[detailed balance with unit sticking on optB88-vdW//rev-vdW-DF2] adsorbed SiCl3N(CH3)2 on Si-terminated Mo3Si(110) (remark: the same calculation in rev-vdW-DF2 missed its lab check on binding energies; an adsorbed state has a lower form, perhaps behind a barrier): log10 of the rate constant for desorption in s⁻¹ at 200 °C = 8.7, log10 of the rate constant for desorption in s⁻¹ at 300 °C = 10.2, log10 of the rate constant for desorption in s⁻¹ at 400 °C = 11.2
[detailed balance with unit sticking on rev-vdW-DF2] HCN adsorbed on Si/Ti-terminated Ti5Si3(0001) (remark: this method missed its lab check on binding energies; the program warned about an electronic state): log10 of the rate constant for desorption in s⁻¹ at 200 °C = -26.9, log10 of the rate constant for desorption in s⁻¹ at 300 °C = -19.2, log10 of the rate constant for desorption in s⁻¹ at 400 °C = -13.8
[detailed balance with unit sticking on optB88-vdW//rev-vdW-DF2] SiClI3 on Ni/Si-terminated NiSi(111) (remark: the same calculation in rev-vdW-DF2 missed its lab check on binding energies): log10 of the rate constant for desorption in s⁻¹ at 200 °C = 8.8, log10 of the rate constant for desorption in s⁻¹ at 300 °C = 10.2, log10 of the rate constant for desorption in s⁻¹ at 400 °C = 11.1
[detailed balance with unit sticking on rev-vdW-DF2] AlH2Br on the γ-TiAl(110) surface terminated by Al (remark: this method missed its lab check on binding energies; a bond is so stretched that an adsorbate may be little more than its pieces): log10 of the rate constant for desorption in s⁻¹ at 200 °C = -5.1, log10 of the rate constant for desorption in s⁻¹ at 300 °C = -1.2, log10 of the rate constant for desorption in s⁻¹ at 400 °C = 1.5
[detailed balance with unit sticking on rev-vdW-DF2] adsorbed CH3CHO on Al-terminated RuAl(100) (remark: this method missed its lab check on binding energies): log10 of the rate constant for desorption in s⁻¹ at 200 °C = 0.3, log10 of the rate constant for desorption in s⁻¹ at 300 °C = 3.3, log10 of the rate constant for desorption in s⁻¹ at 400 °C = 5.4
[detailed balance with unit sticking on optB88-vdW//rev-vdW-DF2] Al(CH3CH(CH2)CH3)2I/Al3Ta(110) (Al-terminated) (remark: the same calculation in rev-vdW-DF2 missed its lab check on binding energies; some starts fell apart, so it may be short-lived): log10 of the rate constant for desorption in s⁻¹ at 200 °C = 1.4, log10 of the rate constant for desorption in s⁻¹ at 300 °C = 4.5, log10 of the rate constant for desorption in s⁻¹ at 400 °C = 6.6
[detailed balance with unit sticking on RPBE//rev-vdW-DF2] CH3CHNCH3/IrSi(011), Si-terminated, axes b < a < c (remark: the same calculation in rev-vdW-DF2 missed its lab check on binding energies): log10 of the rate constant for desorption in s⁻¹ at 200 °C = 10.5, log10 of the rate constant for desorption in s⁻¹ at 300 °C = 11.6, log10 of the rate constant for desorption in s⁻¹ at 400 °C = 12.4
[detailed balance with unit sticking on optB88-vdW//rev-vdW-DF2] RuCp2 adsorbed on Ru/Si-terminated CsCl-type RuSi(110) (remark: the same calculation in rev-vdW-DF2 missed its lab check on binding energies): log10 of the rate constant for desorption in s⁻¹ at 200 °C = 9.7, log10 of the rate constant for desorption in s⁻¹ at 300 °C = 10.7, log10 of the rate constant for desorption in s⁻¹ at 400 °C = 11.4